First-principles data

tetragonal NaAlSiTe4 (space group I-4) by vdW-DF-C09 -> min. optical phonon freq. at Γ (imag. as negative) 45.46 cm⁻¹
hexagonal LaNi2Ga (space group P6_3/mmc) by SevenNet-l3i5 (machine-learned potential) -> min. optical phonon freq. at Γ (imag. as negative) 47.92 cm⁻¹
tetragonal RhNi3Al4 (space group P4/mmm) by PBEsol -> min. optical phonon freq. at Γ (imag. as negative) 127.8 cm⁻¹
Zr8In4GaSn3 (space group I4/mmm) by PET-OMat-S (machine-learned potential) -> min. optical phonon freq. at Γ (imag. as negative) 62.69 cm⁻¹